Within rev-vdW-DF2, the Si-terminated (210) surface of HfSi (indexed with b < c < a) with a layer of adsorbed N atoms (1.07 nm² cell) (remark: the surface itself rearranges; may be far too high, as forms that rebuild the surface were set aside) is found to have a work function at a coverage of 15.9 per nm² of 4.46 eV, an average Bader charge per adsorbate at a coverage of 15.9 nm⁻² of -1.95 e and a work function at a coverage of 16.8 per nm² of 4.94 eV.
single W atom on freestanding 1H-phase TaS2 monolayer with two S vacancies on opposite faces at nearest sites (where it lands, in a periodic sheet of 46 atoms) was studied in rev-vdW-DF2, where its E_vac − E_F on the atom's side equals 5.72 eV.
a layer of SiH3 adsorbed on the silicon-terminated (021) face of ZrSi2 (indexed with c < a < b) (0.92 nm² cell) was studied in rev-vdW-DF2, where its work function at a coverage of 7.6 per nm² equals 4.16 eV and its average Bader charge per adsorbate at a coverage of 7.6 nm⁻² equals -0.22 e.
Within rev-vdW-DF2, an adlayer of CN on Mo/Si-terminated tetragonal MoSi2(110) (1.25 nm² cell) is found to have a work function at a coverage of 6.4 per nm² of 7.38 eV and an average Bader charge per adsorbate at a coverage of 6.4 nm⁻² of -0.83 e.
Within r2SCAN+rVV10, a pseudomorphic Rh overlayer on W(100) (1 monolayer) (remark: the slab's magnetism may be an artefact) is found to have a work function of 4.99 eV, a nearest-neighbor distance from the first layer to substrate W of 2.57 Å, an atoms-in-molecules (AIM) charge per atom of the first layer of -0.68 e, an abs(μ_spin) per atom (Hirshfeld, top layer) of 0.16 μB and a top-layer d-band centroid relative to the Fermi energy of -2.25 eV.
initially clean Ni(100) after adsorption of 25.0 H atoms per nm² (0.96 nm² cell) was studied in r2SCAN+rVV10 (remark: a rebuilt layer, which a real surface needn't reach; its electronic state is in doubt; this method missed its lab check on level shifts), where its work function equals 5.17 eV and its Δφ vs. the unmodified surface equals 0.12 eV.
Within RPBE on rescaled r2SCAN geometries, an isolated [110] nanowire with a diameter of 0.76 nm, made of Cu (Fm-3m, no. 225) (10 atoms per repeat) (remark: this method missed its lab check on elements' work functions) is found to have a work function of 4.36 eV.
a pseudomorphic Ag overlayer on Pt(111) (3 monolayers) was studied in r2SCAN+rVV10 (remark: the slab's magnetism may be an artefact), where its work function equals 4.65 eV, its nearest-neighbor distance from the first layer to substrate Pt equals 2.85 Å, its atoms-in-molecules (AIM) charge per atom of the first layer equals 0.11 e, its abs(μ_spin) per atom (Hirshfeld, top layer) equals 0.00 μB and its top-layer d-band centroid relative to the Fermi energy equals -4.48 eV.
pseudomorphic Ti on Au(111) (3 monolayers) was studied in r2SCAN+rVV10, where its work function equals 4.15 eV, its nearest-neighbor distance from the first layer to substrate Au equals 2.77 Å, its abs(μ_spin) per atom (Hirshfeld, top layer) equals 1.28 μB and its top-layer d-band centroid relative to the Fermi energy equals 1.25 eV.
a pseudomorphic Mo overlayer on Au(111) (1 monolayer) was studied in r2SCAN+rVV10, where its work function equals 5.46 eV, its nearest-neighbor distance from the first layer to substrate Au equals 2.79 Å, its atoms-in-molecules (AIM) charge per atom of the first layer equals 0.31 e, its abs(μ_spin) per atom (Hirshfeld, top layer) equals 0.00 μB and its top-layer d-band centroid relative to the Fermi energy equals -0.12 eV.
an overlayer of SiH on Si-terminated C54-phase TiSi2(111) (1.36 nm² cell) was studied in rev-vdW-DF2 (remark: the surface itself rearranges), where its work function at a coverage of 6.6 per nm² equals 4.51 eV, its average Bader charge per adsorbate at a coverage of 6.6 nm⁻² equals -0.16 e, its work function at a coverage of 8.8 per nm² equals 4.54 eV, its average Bader charge per adsorbate at a coverage of 8.8 nm⁻² equals -0.14 e, its work function at a coverage of 11.0 per nm² equals 4.55 eV and its average Bader charge per adsorbate at a coverage of 11.0 nm⁻² equals -0.09 e.
Within r2SCAN+rVV10, a pseudomorphic Fe overlayer on Ir(111) (1 monolayer) is found to have a work function of 4.76 eV, a nearest-neighbor distance from the first layer to substrate Ir of 2.60 Å, an atoms-in-molecules (AIM) charge per atom of the first layer of 0.31 e, an abs(μ_spin) per atom (Hirshfeld, top layer) of 3.13 μB and a top-layer d-band centroid relative to the Fermi energy of -1.34 eV.
A free-standing 0.76 nm diameter [100] nanowire of TiSi (Pnma) (20 atoms per repeat, as Ti10Si10) was studied in RPBE on rescaled r2SCAN geometries (remark: this method missed its lab check on elements' work functions), where its work function equals 3.83 eV.
a MeC(NMe)2 adsorbate layer on Rh(111) (1.57 nm² cell, Me-amd: N,N'-dimethylacetamidinate) was studied in rev-vdW-DF2, where its work function at a coverage of 0.6 per nm² equals 4.47 eV, its average Bader charge per adsorbate at a coverage of 0.6 nm⁻² equals -0.21 e, its work function at a coverage of 1.3 per nm² equals 3.85 eV, its average Bader charge per adsorbate at a coverage of 1.3 nm⁻² equals -0.27 e, its work function at a coverage of 1.9 per nm² equals 3.41 eV and its average Bader charge per adsorbate at a coverage of 1.9 nm⁻² equals -0.31 e.
Within RPBE on rescaled r2SCAN geometries, a freestanding 1.8 nm (112) film of As1 Ta1 (I4_1md, no. 109) (16 atomic layers, unlike faces with the top one Ta-terminated) (remark: this method missed its lab check on elements' work functions) is found to have a mean work function φ (upper and lower surfaces) of 4.03 eV.
an adlayer of EtCp on Ru(10-15) (1.35 nm² cell) was studied in rev-vdW-DF2, where its work function at a coverage of 3.0 per nm² equals 3.59 eV and its average Bader charge per adsorbate at a coverage of 3.0 nm⁻² equals -0.37 e.
SiH3 adlayer on the Si-terminated Mo3Si (110) facet (1.35 nm² cell) was studied in rev-vdW-DF2, where its work function at a coverage of 4.4 per nm² equals 4.10 eV, its average Bader charge per adsorbate at a coverage of 4.4 nm⁻² equals -0.28 e, its work function at a coverage of 5.9 per nm² equals 4.44 eV and its average Bader charge per adsorbate at a coverage of 5.9 nm⁻² equals -0.20 e.
Within rev-vdW-DF2, SiH adlayer on the Si-terminated NiSi2 (111) facet (1.15 nm² cell) (remark: the surface itself rearranges; at best metastable in rev-vdW-DF2) is found to have a work function at a coverage of 12.2 per nm² of 4.20 eV and an average Bader charge per adsorbate at a coverage of 12.2 nm⁻² of 0.06 e.
a coherent epitaxial Rh layer on the clean TiN(111) surface with Ti as the outermost substrate layer (3 monolayers) was studied in r2SCAN+rVV10 (remark: the slab's magnetism may be an artefact), where its work function equals 4.65 eV, its nearest-neighbor distance from the first layer to substrate Ti equals 2.61 Å, its atoms-in-molecules (AIM) charge per atom of the first layer equals -0.69 e, its abs(μ_spin) per atom (Hirshfeld, top layer) equals 1.45 μB and its top-layer d-band centroid relative to the Fermi energy equals -1.64 eV.
Within r2SCAN+rVV10, a pseudomorphic Nb overlayer on Ir(100) (1 monolayer) is found to have a work function of 4.86 eV, a nearest-neighbor distance from the first layer to substrate Ir of 2.79 Å, an atoms-in-molecules (AIM) charge per atom of the first layer of 0.53 e, an abs(μ_spin) per atom (Hirshfeld, top layer) of 0.00 μB and a top-layer d-band centroid relative to the Fermi energy of 0.63 eV.
Within r2SCAN+rVV10, a pseudomorphic Ti overlayer on Re(0001) (3 monolayers) is found to have a work function of 4.32 eV, a nearest-neighbor distance from the first layer to substrate Re of 2.68 Å, an abs(μ_spin) per atom (Hirshfeld, top layer) of 1.18 μB and a top-layer d-band centroid relative to the Fermi energy of 1.30 eV.
Within r2SCAN+rVV10, initially clean Mo(100) after adsorption of 1.3 S atoms per nm² (0.79 nm² cell) (remark: a rebuilt layer, which a real surface needn't reach; r2SCAN+rVV10's magnetism here may be an artefact; this method missed its lab check on level shifts) is found to have a work function of 4.03 eV and a Δφ vs. the unmodified surface of -0.12 eV.
an adlayer of WCp on W(110) (1.14 nm² cell) was studied in rev-vdW-DF2 (remark: lies above a mixture of thinner and denser layers in rev-vdW-DF2), where its work function at a coverage of 1.8 per nm² equals 3.83 eV, its average Bader charge per adsorbate at a coverage of 1.8 nm⁻² equals -0.42 e, its work function at a coverage of 2.6 per nm² equals 3.61 eV, its average Bader charge per adsorbate at a coverage of 2.6 nm⁻² equals -0.29 e, its work function at a coverage of 4.4 per nm² equals 3.57 eV and its average Bader charge per adsorbate at a coverage of 4.4 nm⁻² equals -0.35 e.
Within PBEsol on rescaled r2SCAN geometries, an isolated [110] nanowire with a diameter of 0.95 nm, made of Si2 W1 (I4/mmm, no. 139) (24 atoms per repeat, as W8Si16) (remark: this method missed its lab check on elements' work functions; partly reconstructed from the ideal cut) is found to have a work function of 4.37 eV.
Within rev-vdW-DF2, an adlayer of N(CH3)2 on Sc/Si-terminated ScSi(010) (axes c < a < b) (1.16 nm² cell) (remark: the program warned about an electronic state) is found to have a work function at a coverage of 4.3 per nm² of 3.31 eV, an average Bader charge per adsorbate at a coverage of 4.3 nm⁻² of -0.66 e, a work function at a coverage of 6.0 per nm² of 3.33 eV and an average Bader charge per adsorbate at a coverage of 6.0 nm⁻² of -0.65 e.
N-covered NiAl(100) surface with Al termination (atomic N adlayer) (1.0 nm² cell) was studied in rev-vdW-DF2, where its work function at a coverage of 1.0 per nm² equals 4.13 eV, its average Bader charge per adsorbate at a coverage of 1.0 nm⁻² equals -2.29 e, its work function at a coverage of 4.0 per nm² equals 3.96 eV and its average Bader charge per adsorbate at a coverage of 4.0 nm⁻² equals -2.29 e.
initially bare Al(110), after adsorbing 17.8 Br per nm² (0.90 nm² cell) was studied in RPBE//r2SCAN+rVV10 (remark: a rebuilt layer, which a real surface needn't reach; r2SCAN+rVV10 missed its lab check on level shifts), where its work function equals 5.28 eV and its Δφ vs. the unmodified surface equals 1.25 eV.
Within r2SCAN+rVV10, a pseudomorphic Rh overlayer on Ta(110) (3 monolayers) is found to have a work function of 4.64 eV, a nearest-neighbor distance from the first layer to substrate Ta of 2.59 Å, an atoms-in-molecules (AIM) charge per atom of the first layer of -0.52 e, an abs(μ_spin) per atom (Hirshfeld, top layer) of 1.41 μB and a top-layer d-band centroid relative to the Fermi energy of -1.72 eV.
one Ir atom on suspended graphene with a tetravacancy of one C and its three nearest neighbours, mono-H-terminated at all 6 rim atoms (where it lands, in a periodic sheet of 74 atoms) was studied in r2SCAN+rVV10, where its E_vac − E_F on the atom's side equals 4.19 eV.
initially clean Ag(100) after adsorption of 12.0 Br atoms per nm² (1.33 nm² cell) was studied in r2SCAN+rVV10 (remark: a rebuilt layer, which a real surface needn't reach; this method missed its lab check on level shifts), where its work function equals 5.59 eV and its Δφ vs. the unmodified surface equals 1.32 eV.
Within r2SCAN, a freestanding 1.24 nm (110) film of Ru1 Si1 (Pm-3m, no. 221) (6 atomic layers) (remark: this method missed its lab check on elements' work functions) is found to have a work function of 4.96 eV.
CH3C* on Co/Si-terminated CoSi2(110) (1.21 nm² cell) was studied in rev-vdW-DF2, where its work function at a coverage of 0.8 per nm² equals 4.78 eV, its average Bader charge per adsorbate at a coverage of 0.8 nm⁻² equals -1.52 e, its work function at a coverage of 3.3 per nm² equals 4.25 eV, its average Bader charge per adsorbate at a coverage of 3.3 nm⁻² equals -1.52 e, its work function at a coverage of 4.9 per nm² equals 4.01 eV and its average Bader charge per adsorbate at a coverage of 4.9 nm⁻² equals -1.55 e.